First-principles data

With r²SCAN, we obtain for an In atom (bonded to 6 O; 2.82 Å from the defect) at interstitial H (charge -1; as a hydroxyl; nearest metals Ga at 2.3 Å, Ga at 2.4 Å, In at 2.8 Å, In at 2.8 Å and Zn at 2.9 Å) in amorphous In-Ga-Zn oxide (In:Ga:Zn = 1:1:2) (remark: such values missed their lab check, which had only other elements; a learned potential made the glass; it may ionize in a larger cell; metals trap two of the electrons, and in HSE06 such forms are almost never as stable as charge +1; includes a lasting rearrangement of the glass) a ¹¹⁵In C_Q of -84 MHz and a ηQ of 0.51.

With HSE06 on r2SCAN geometries, we obtain for an In atom (bonded to 6 O; 3.45 Å from the defect) at an O vacancy holding two H (charge +2; as one H on metal and a hydroxyl; the missing O was bonded to 2 In, 1 Ga and 1 Zn; nearest metals In at 2.2 Å, Zn at 2.2 Å, In at 2.3 Å, Ga at 2.3 Å and In at 3.4 Å) in amorphous In-Ga-Zn-O (In:Ga:Zn = 5:1:3) (remark: such values missed their lab check, which had only other elements; a learned potential made the glass; the sign means little, as η is near 1) a ¹¹⁵In C_Q of 186 MHz.

Calculations on an In atom (with a share of the trapped electrons; neighbours O at 2.12, 2.13, 2.23 and 2.34 Å; nearest metal In at 2.90 Å; 1.53 Å from the defect) at an O vacancy (charge 0; the missing O was bonded to 3 In; nearest metals In at 1.5 Å, In at 1.9 Å, In at 2.7 Å, In at 2.8 Å and Zn at 2.9 Å) in amorphous indium zinc oxide with an atomic In:Zn ratio of 5:1 with HSE06 on r2SCAN geometries (remark: such values missed their lab check, which had only other elements; a learned potential made the glass; the sign means little, as η is near 1) yield a ¹¹⁵In C_Q of -146 MHz and a ηQ of 0.90.

With r²SCAN, we obtain for an In atom (bonded to 5 O at 2.06 to 2.27 Å) in amorphous indium gallium oxide with an atomic In:Ga ratio of 3:1 (defect-free, quenched sample 8) (remark: such values missed their lab check, which had only other elements; a learned potential made the glass) a ¹¹⁵In C_Q of 388 MHz and a ηQ of 0.75.

Calculations on an In atom (bonded to 6 O; to 5 O without the defect; 3.93 Å from the defect) at an O vacancy (charge +2; the missing O was bonded to 3 In and 1 Ga; nearest metals In at 2.4 Å, In at 2.4 Å, Ga at 2.5 Å, In at 2.6 Å and Ga at 3.1 Å) in amorphous indium gallium oxide with an atomic In:Ga ratio of 1:1 with LAK on r2SCAN geometries (remark: such values missed their lab check, which had only other elements; a learned potential made the glass; includes a lasting rearrangement of the glass) yield a ¹¹⁵In C_Q of -279 MHz.

Calculations on an In atom (neighbours O at 2.01, 2.14, 2.15 and 2.28 Å; H at 1.75 Å; nearest metal Ga at 2.97 Å; 1.75 Å from the defect) at an O vacancy with one H 2.7 Å away (charge -1; as H on metal; the missing O was bonded to 4 In; the metals nearest to the vacant site are In at 1.9 Å, In at 2.3 Å, In at 2.6 Å, In at 2.7 Å and In at 2.8 Å) in amorphous In-Ga-Zn-O (In:Ga:Zn = 3:1:1) with r²SCAN (remark: such values missed their lab check, which had only other elements; a learned potential made the glass; it may ionize in a larger cell; metals trap two of the electrons, and in HSE06 such forms are almost never as stable as charge +1) yield a ¹¹⁵In C_Q of -359 MHz and a ηQ of 0.18.

With r²SCAN, we obtain for an In atom (with a share of the trapped electrons; neighbours O at 2.19, 2.19, 2.25 and 2.29 Å; nearest metal In at 2.85 Å; 1.97 Å from the defect) at an O vacancy holding one H (charge -1; as H on metal; the missing O was bonded to 2 In and 2 Zn; nearest metals In at 2.0 Å, Zn at 2.0 Å, In at 2.1 Å, Zn at 2.3 Å and Ga at 3.4 Å) in amorphous In-Ga-Zn-O (In:Ga:Zn = 2:1:2) (remark: such values missed their lab check, which had only other elements; a learned potential made the glass; it may ionize in a larger cell; metals trap two of the electrons, and in HSE06 such forms are almost never as stable as charge +1) a ¹¹⁵In C_Q of 219 MHz and a ηQ of 0.73.

Calculations on an In atom (bonded to 7 O; to 6 O without the defect; 2.78 Å from the defect) at interstitial H (charge -1; as a hydroxyl; nearest metals In at 2.6 Å, In at 2.8 Å, In at 2.8 Å, In at 2.8 Å and Ga at 2.8 Å) in amorphous indium gallium oxide with an atomic In:Ga ratio of 2:1 with r²SCAN (remark: such values missed their lab check, which had only other elements; a learned potential made the glass; metals trap two of the electrons, and in HSE06 such forms are almost never as stable as charge +1; includes a lasting rearrangement of the glass) yield a ¹¹⁵In C_Q of 259 MHz and a ηQ of 0.60.

With r²SCAN, we obtain for an In atom (bonded to 5 O; to 6 O without the defect; 2.96 Å from the defect) at interstitial H (charge +1; as a hydroxyl; nearest metals Zn at 2.5 Å, In at 2.6 Å, In at 2.6 Å, Zn at 2.7 Å and In at 2.8 Å) in amorphous indium zinc oxide with an atomic In:Zn ratio of 2:1 (remark: such values missed their lab check, which had only other elements; a learned potential made the glass) a ¹¹⁵In C_Q of 265 MHz and a ηQ of 0.59.

With HSE06 on r2SCAN geometries, we obtain for an In atom (bonded to 5 O; 3.14 Å from the defect) at an O vacancy (charge 0; the missing O was bonded to 1 In and 2 Ga; nearest metals Ga at 1.6 Å, In at 1.7 Å, Ga at 2.2 Å, Zn at 2.9 Å and In at 3.1 Å) in amorphous In-Ga-Zn-O (In:Ga:Zn = 2:3:1) (remark: such values missed their lab check, which had only other elements; a learned potential made the glass) a ¹¹⁵In C_Q of 147 MHz.

Calculations on an In atom (bonded to 5 O; to 6 O without the defect; 2.80 Å from the defect) at interstitial H (charge -1; as a hydroxyl; nearest metals Zn at 2.5 Å, Zn at 2.7 Å, In at 2.8 Å, In at 2.8 Å and In at 3.0 Å) in amorphous In-Zn oxide (In:Zn = 1:1) with r²SCAN (remark: such values missed their lab check, which had only other elements; a learned potential made the glass; it may ionize in a larger cell; metals trap two of the electrons, and in HSE06 such forms are almost never as stable as charge +1) yield a ¹¹⁵In C_Q of 207 MHz and a ηQ of 0.40.

With LAK on r2SCAN geometries, we obtain for an In atom (bonded to 6 O; 3.76 Å from the defect) at interstitial H (charge -1; as a hydroxyl; nearest metals In at 2.4 Å, Ga at 2.5 Å, In at 2.8 Å, In at 2.8 Å and In at 3.2 Å) in amorphous In-Ga-Zn-O (In:Ga:Zn = 2:1:1) (remark: such values missed their lab check, which had only other elements; a learned potential made the glass; it may ionize in a larger cell; metals trap two of the electrons, and in HSE06 such forms are almost never as stable as charge +1; includes a lasting rearrangement of the glass) a ¹¹⁵In C_Q of -199 MHz.